First-principles data

The SSSF (3,1) on (0001) in SiC in P6<sub>3</sub>mc (4H polytype, Zhdanov notation read towards the Si face) was studied in PBEsol on r²SCAN geometries, where its fault energy equals 17.4 mJ/m².

Within RPBE on r²SCAN geometries, the I2-type BSF on (0001) in Os in P6<sub>3</sub>/mmc (normal strain of −3% across the plane (negative = compressive), σ<sub>⊥</sub> held at the resulting value and its work included) (remark: not checked against measurements) is found to have a fault energy of 953 mJ/m².

Within LDA on r²SCAN geometries, the coherent (111) twin boundary in InAs in F-43m (rotation twin, n = 2×10²⁰ cm⁻³) (remark: not checked against measurements) is found to have a fault energy of 18.6 mJ/m².

Within HSE06 on r²SCAN geometries, the coherent (111) twin boundary in ZnTe in F-43m (rotation twin, 3% compression along the plane normal, enthalpy at that constant normal stress) (remark: not checked against measurements) is found to have a fault energy of 12.9 mJ/m².

The hexagonal stacking inclusion, four layers thick, on (111) in GaP in F-43m (both interfaces combined) was studied in PBEsol on r²SCAN geometries (remark: not checked against measurements), where its fault energy equals 81.9 mJ/m².

Within r²SCAN, the coherent twin boundary on (111) in GaAs in F-43m (a rotation twin, with 2×10²⁰ free holes per cm³) (remark: not checked against measurements) is found to have a fault energy of 24.9 mJ/m².

The antiphase domain boundary on (110) in RuAl in Pm-3m (1/2[1-11] shift, relaxed sideways from the ideal position, strained 3% in tension perpendicular to the fault, work against the constant load included) was studied in RPBE on r²SCAN geometries (remark: the same calculation in r2SCAN missed its lab check), where its fault energy equals 361 mJ/m².

The intrinsic stacking fault (ISF) on (111) in Au in Fm-3m (biaxially compressed by 2% in the plane) was studied in PBEsol on r²SCAN geometries (remark: not checked against measurements), where its fault energy equals 5.1 mJ/m².